First-principles data

InSeS (#14) | derived from HSE06 and from an estimate of the branch point (r2SCAN+rVV10) | shifted height of the branch point above the valence-band top 0.92 eV
Sr2CaCd2Sb2F4 (I4/mmm) | derived from HSE06 and from an estimate of the branch point (r2SCAN+rVV10) | shifted height of the branch point above the valence-band top -0.75 eV
BaCdAsF (P4/nmm) | derived from HSE06 and from an estimate of the branch point (r2SCAN+rVV10) | shifted height of the branch point above the valence-band top 0.1 eV
In2ClF (Pmc21) | derived from HSE06 and from an estimate of the branch point (r2SCAN+rVV10) | shifted height of the branch point above the valence-band top -0.09 eV